1. gas-phase dissociative attachment (e + Ti(SH)4 → SH + Ti(SH)3⁻): B2GP-PLYP-D3(BJ)//ωB97X-D3(BJ) (remark: not checked against measurements) thermodynamic threshold (T = 0 K) 1.63 eV